Within HSE, F$_{O}$–F$_{O}$ in α-quartz GeO$_{2}$ (P3$_{1}$21) (charge -1, spin 1/2, about C1 symmetry, nucleus: O with 2 Ge at 1.72 to 1.82 Å, 4.06 Å from the atom with the most spin) (remark: this charge is never the stable one) is found to have a principal ¹⁷O hyperfine value (smallest in size) of -36.3 MHz, a principal ¹⁷O hyperfine value (middle in size) of -37.1 MHz, a principal ¹⁷O hyperfine value (largest in size) of -72.8 MHz and a core-polarization part of the isotropic ¹⁷O hyperfine coupling of 9.32 MHz. the gas-phase formation of SiH$_{2}$Br$_{2}$ and HBr from SiHBr$_{3}$ and H$_{2}$ by protonolysis was studied in transition-state theory with Eckart tunneling on PW6B95-D3(BJ)//ωB97X-D3(BJ) (remark: the same calculation in ωB97M-V missed its lab check on rates), where its log10 of the rate constant in cm³ molecule⁻¹ s⁻¹ (100 °C, high-pressure limit) equals -42.1, its log10 of the rate constant in cm³ molecule⁻¹ s⁻¹ (200 °C, high-pressure limit) equals -35.6, its log10 of the rate constant in cm³ molecule⁻¹ s⁻¹ (300 °C, high-pressure limit) equals -31.4 and its log10 of the rate constant in cm³ molecule⁻¹ s⁻¹ (400 °C, high-pressure limit) equals -28.4. 2H-stacked MoTe$_{2}$ (P63/mmc) in which iodine substitutes for 1% of the tellurium atoms (impurity density 2.6×10²⁰ cm⁻³) (bulk layered host at its undoped r2SCAN+rVV10 lattice constants, regularly spaced neutral dopants, without spin-orbit effects) was studied in LAK on r2SCAN+rVV10 geometries (remark: not checked against measurements), where its number of free electrons per dopant equals 1. A Zn atom (neighbours O at 1.90 and 1.93 Å; nearest metal Zn at 2.59 Å; 2.83 Å from the defect) at an O vacancy holding one H (charge 0; as H on metal; the missing O was bonded to 1 Ga and 3 Zn; nearest metals Ga at 2.0 Å, Zn at 2.0 Å, Zn at 2.5 Å, Zn at 2.5 Å and Zn at 2.8 Å) in amorphous Ga-Zn-O with Ga:Zn = 1:2 was studied in HSE06 on r2SCAN geometries (remark: a learned potential made the glass; this form is never the stable one in HSE06), where its net s spin on the atom (in its PAW sphere) equals 0.085 electrons, its net p spin on the atom (in its PAW sphere) equals 0.059 electrons and its net d spin on the atom (in its PAW sphere) equals 0.007 electrons. an N-vacancy defect near the interface of pseudomorphically strained Al$_{0.5}$Ga$_{0.5}$N on GaN(0001) (6.1 Å into Al$_{0.5}$Ga$_{0.5}$N from interface 1, the Ga-polarity (0001) surface of GaN adjoining Al$_{0.5}$Ga$_{0.5}$N, 2 Al + 2 Ga first neighbours) was studied in HSE (remark: one site in one model; this method missed its lab check), where its effective correlation energy U (charge +2) equals -0.08 eV, its effective correlation energy U (charge +1) equals 2.78 eV and its effective correlation energy U (charge 0) equals 0.27 eV. Within HISS, the point defect N$_{O}$ in ordered Hf$_{0.5}$Zr$_{0.5}$O$_{2}$ (Pc) (on the O site with 2 Hf + 2 Zr neighbours at a mean 2.19 Å, and after electron capture on the O site with 2 Hf + 2 Zr neighbours at a mean 2.19 Å, net spin 0 μB at charge +5 and 1 μB at charge +4, metastable at charge +4) (remark: it has rearranged away from the named sites; one charge is never the lowest (negative U); an unsure charge correction; the carrier changes its orbital on the way; a lower structure may be missing; the host also self-traps holes; such barriers missed their lab check, and real ones can be far lower) is found to have a classical capture barrier from the configuration-coordinate curves (hole capture at charge +4) of 2.50 eV and a Marcus capture barrier (hole capture at charge +4) of 1.70 eV. Al(C$_{2}$H$_{5}$)$_{3}$ adsorbed on Br-precovered (5.7 nm⁻²) Al-terminated Al$_{3}$Ta(110) (periodic surface cell of 1.4 square nanometres) was studied in r2SCAN+rVV10//rev-vdW-DF2 (remark: the same calculation in rev-vdW-DF2 missed its lab check on clean surfaces; an adsorbed state may be short-lived), where its adsorption energy (negative if bound) equals -1.41 eV. Within r2SCAN+rVV10, Sr$_{5}$Ti$_{4}$O$_{13}$:Hf (Ruddlesden-Popper structure, 1 Hf in place of Ti per 2 f.u.) (fully relaxed, space group C2) (remark: not checked against measurements) is found to have a share of O in the valence band edge of 0.98 and a share of Ti in the conduction band edge of 0.95. B on Al's site next to interstitial N in wurtzite AlN (P63mc) (charge +2, spin 1/2, about Cs symmetry, nucleus: N with 1 B at 1.47 Å and 3 Al at 1.91 to 2.05 Å, 2.38 Å from the atom with the most spin, mean of 2 alike) was studied in r2SCAN on HSE06 geometries (remark: in a test radical the isotropic part was over 25% off the all-electron value), where its isotropic ¹⁴N hyperfine coupling a equals 6.26 MHz and its axial ¹⁴N hyperfine coupling b (A∥ = a + 2b) equals 1.90 MHz. Within rev-vdW-DF2, adsorbed AlH(CH$_{3}$)F on Al/Ru-terminated RuAl(110) (remark: some starts fell apart, so it may be short-lived) is found to have a shortest bond from adsorbate Al to surface Ru of 2.51 Å, a shortest bond from adsorbate Al to surface Al of 2.74 Å, a shortest bond from adsorbate F to surface Al of 1.96 Å, a shortest bond from adsorbate H to surface Ru of 1.68 Å, a Al-C bond length within the adsorbate of 1.95 Å and a C-H bond length within the adsorbate of 1.10 Å. Within r2SCAN molecular dynamics, the recoil ejection of O from the surface of Pt(111), with a quarter layer of O in fcc hollows (2×2) (T = 0 K, cell area A = 1.07 nm², outward recoil ⊥ surface, outermost O bound to 3 substrate Pt atoms) (remark: not checked against measurements) is found to have an outward kinetic energy left to the O once it has escaped (estimated after a recoil of 4.428 eV) of 0.11 eV and an outward kinetic energy left to the O once it has escaped (estimated after a recoil of 6.292 eV) of 1.99 eV. an extra Ir atom in organosilicate glass (SiCOH), CH$_{2}$ bridge fraction 25% (average of the lowest-energy sites of the cells) was studied in PBEsol on r2SCAN geometries (remark: not checked against measurements; the glass is a bond-switching model; inside a band), where its transition level above valence band (+3/+1) equals -0.92 eV. An O atom (bonded to 3 In and 1 Ga; 2.69 Å from the defect) at an O vacancy holding one H (charge -1; as H on metal; the missing O was bonded to 2 In and 1 Ga; nearest metals In at 1.9 Å, In at 2.1 Å, Ga at 2.4 Å, Ga at 3.3 Å and Ga at 3.4 Å) in amorphous 3:2:1 indium-gallium-zinc oxide was studied in r²SCAN (remark: such values missed their lab check; a learned potential made the glass; it may ionize in a larger cell; metals trap two of the electrons, and in HSE06 such forms are almost never as stable as charge +1), where its quadrupole coupling C_Q of ¹⁷O equals -1.50 MHz and its field-gradient asymmetry η equals 0.47. Within r²SCAN, layered hexagonal GaN co-doped with 12.5 cat% Mg and 4.17 cat% W, held flat (zero external stress, random alloy modelled by one Ga$_{40}$Mg$_{6}$W$_{2}$N$_{48}$ SQS) (remark: not checked against measurements) is found to have a lattice constant a of 3.344 Å and a lattice constant c of 4.676 Å. Within r2SCAN+rVV10//rev-vdW-DF2, the surface reaction HfI$_{4}$* + SiI$_{3}$* → HfI$_{3}$* + SiI$_{4}$* on the Si-terminated HfSi(210) surface (axes b < c < a) (remark: this method puts whole depositions too far uphill; an adsorbate has partly split; a pose with a barely broken bond is lower) is found to have a reaction energy (each species adsorbed separately) of 0.51 eV. Within harmonic transition-state theory on rev-vdW-DF2, the reaction Cu(cyclo[CCHCHCHCH])* → Cu* + cyclo[CCHCHCHCH]* on Al/Cu-terminated θ-CuAl2(101) (remark: this method missed its lab check on barriers) is found to have a log10 of the forward rate constant in s⁻¹ (200 °C) of 6.8, a log10 of the forward rate constant in s⁻¹ (300 °C) of 7.9, a log10 of the forward rate constant in s⁻¹ (400 °C) of 8.6 and a log10 of the backward rate constant in s⁻¹ (300 °C, per site at unit coverages) of 6.8. Within a collision-limit estimate on r2SCAN-D4//PBE0-D3(BJ), the gas-phase reaction ZnCpMe → ZnCp + Me (remark: not checked against measurements) is found to have a log10 of an upper bound on the high-pressure rate constant in s⁻¹ (200 °C) of -13.4, a log10 of an upper bound on the high-pressure rate constant in s⁻¹ (300 °C) of -7.9 and a log10 of an upper bound on the high-pressure rate constant in s⁻¹ (400 °C) of -4.0. An ordered alloy with Mn on 1 of 16 W sites in W (Im-3m) (neutral W15Mn cell of symmetry Pm-3m, in tension along [100], other stresses relaxed) was studied in r²SCAN, where its transverse strain (perpendicular to the load and to [010], at 15% tensile strain) equals -4.5 %, its transverse strain (perpendicular to the load and to [010], at 17.5% tensile strain) equals -5.4 % and its transverse strain (perpendicular to the load and to [010], at 20% tensile strain) equals -6.5 %. Within r²SCAN, an O atom (of a hydroxyl; neighbours Ga at 1.89 Å (which has 5 O), Ga at 1.99 Å (4 O); H at 0.987 Å; 0.99 Å from the defect) at interstitial H (charge -1; as a hydroxyl; nearest metals Ga at 2.4 Å, Ga at 2.5 Å, Ga at 2.7 Å, Ga at 2.7 Å and Ga at 2.8 Å) in glassy Ga$_{2}$O$_{3}$ (remark: such values missed their lab check; a learned potential made the glass; metals trap two of the electrons; the sign means little, as η is near 1) is found to have a quadrupole coupling C_Q of ¹⁷O of -5.09 MHz and a field-gradient asymmetry η of 0.90. Within ωB97M-V//r2SCAN+rVV10 with a CCSD(T) cluster correction, the reaction O-H* + O-SiF3* → (O)2SiF2* + HF (later ligand exchange; following O-H* + SiF4 → O-SiF3* + HF; the grafted Si is bonded to one O of the surface) on OH-covered a-SiO$_{2}$ with 4.1 OH nm⁻² (1.45 nm² simulation cell) (remark: r2SCAN+rVV10 missed its lab check on barriers; a higher saddle may lie on the way; one patch of a glass that a learned potential made) is found to have an activation barrier of 1.10 eV and a reverse barrier (from the adsorbed products) of 0.72 eV. Within r2SCAN+rVV10, N$_{2}$O on chlorinated rutile TiO$_{2}$(110) (2.6 terminal Cl and 2.6 bridging Cl per nm²) (associative (non-dissociative) adsorption at 0.87 nm⁻²) is found to have a deformation energy of the surface of 0.09 eV, a deformation energy of the adsorbate of 0.01 eV, an interaction energy of the deformed adsorbate and surface of -0.71 eV, a nonlocal dispersion term of the adsorption energy of -0.22 eV, a zero-point energy change on adsorption of 0.04 eV and a highest harmonic wavenumber of the adsorbate of 2391 cm-1. layered hexagonal (held flat) ZnO with Na on 8.33% of the cation sites and Ga on 8.33% of the cation sites (stress-free, one quasi-random Zn40Na4Ga4O48 cell) was studied in GGA-PBEsol (remark: not checked against measurements), where its energy relative to the wurtzite phase equals 83.0 meV per formula unit. Within r2SCAN ΔSCF on r2SCAN+rVV10 geometries, a Ti atom (bonded to 4 I, and to Ru of the surface) of intact adsorbed TiI4 on bare Ru(0001) (coverage 0.99 per nm²) (remark: its lab check passed, but had no case like this; partly dissociated, with a bond stretched by over 18%; its calibration, in a metal, may not carry over; at best metastable, as a reacted form is lower; less sure for a transition metal in a compound) is found to have a core-level Ti 2p3/2 binding energy (from the Fermi level, calibrated to one measured line) of 454.31 eV. ZrF$_{4}$ + SiH$_{2}$I$_{2}$ → ZrF$_{3}$I + SiH$_{2}$FI (gas-phase ligand exchange) was studied in ωB97X-D3(BJ), where its reaction entropy at 298 K and 1 bar equals 16.4 J/(mol K) and its zero-point contribution to the reaction enthalpy equals 1.9 kJ/mol. Within ωB97X-V, an intermediate of the gas-phase ligand exchange MoHCl4 + BH3 → MoH2Cl3 + BH2Cl (doublet, with both the old and the new bonds, off the path) is found to have a Mo-Cl distance (bond that the reaction breaks) of 2.33 Å, a Mo-Cl Mayer bond order (bond that the reaction breaks) of 0.75, a B-H distance (bond that the reaction breaks) of 1.33 Å, a B-H Mayer bond order (bond that the reaction breaks) of 0.48, a Mo-H distance (bond that the reaction forms) of 1.84 Å and a Mo-H Mayer bond order (bond that the reaction forms) of 0.40. The reaction SiH3* → SiH2* + H* (further dissociation; following SiH4 → SiH3* + H*; the grafted Si is bonded to three Ta of the surface) on uncovered Ta(110) surface (1.23 nm² simulation cell) was studied in rev-vdW-DF2//r2SCAN+rVV10 (remark: not checked against measurements), where its reaction energy equals -0.51 eV and its reaction energy (to the product, at the best site found) equals -0.90 eV. Within HSE, a near-interface V_O–N defect in the HfO$_{2}$/GaN(0001) stack (0.8 Å into amorphous HfO$_{2}$ from interface 1 (Ga face, (0001), of GaN)) (remark: one site in one model) is found to have a net spin moment (charge state +3) of 2 μB, a length of the N atom's shortest bond, to O (charge state +3) of 1.223 Å, an intrinsic atomic orbital (IAO) charge of the N atom (charge state +3) of -0.16 e and a largest Hirshfeld spin of one atom, on N (charge state +3) of 0.90 μB. gas-phase ligand exchange between Ni(CH2CHCH2)Cp and SiH(CH$_{3}$)$_{3}$ to form NiHCp and Si(CH$_{2}$CHCH$_{2}$)(CH$_{3}$)$_{3}$ was studied in transition-state theory with Eckart tunneling on ωB97M-V//ωB97X-D3(BJ) (remark: not checked against measurements; part of the path wasn't followed, so the barrier may be higher; needs a change of spin, so may be far slower), where its log10 of the reaction probability per collision (100 °C, singlet path, high-pressure limit) equals -20.2, its log10 of the reaction probability per collision (200 °C, singlet path, high-pressure limit) equals -17.2, its log10 of the reaction probability per collision (300 °C, singlet path, high-pressure limit) equals -15.2 and its log10 of the reaction probability per collision (400 °C, singlet path, high-pressure limit) equals -13.8. Within r2SCAN-D4/SMD//B3LYP-D4, the aqueous reaction H3PO4 + Sn(OH)(OSnOH) → P(O)(OH)2(OSnOH) + Sn(OH)2 (undissociated molecules at 1 mol/L in pure water, no explicit solvent) (remark: checked against only a few measurements) is found to have a Gibbs energy of reaction at 25 °C of -44.5 kJ/mol. gaseous W(CO)5(NMe3)⁺ (doublet, cation of: pentacarbonyl(trimethylamine)tungsten) was studied in ωB97X-D3(BJ), where its largest C-W-N angle equals 177 degrees. Within r2SCAN on HSE06 geometries, Si$_{Hf}$–Al$_{Hf}$ in m-HfO$_{2}$ (charge 0, spin 1/2, about C1 symmetry, nucleus: Hf with 7 O at 2.03 to 2.32 Å, 2.14 Å from the atom with the most spin) (remark: a lower, rearranged state exists; the isotropic part lacks core polarization) is found to have an isotropic ¹⁷⁷Hf hyperfine coupling a of -14.3 MHz and an axial ¹⁷⁷Hf hyperfine coupling b (A∥ = a + 2b) of -0.29 MHz. gaseous Cr(CO)4(OH2) (name: aquatetracarbonylchromium) was studied in PBE0-D3(BJ)//ωB97X-D3(BJ) (remark: not checked against measurements; the double hybrid and the other functionals disagree), where its vertical ionization energy equals 7.48 eV and its vertical electron affinity equals 0.84 eV.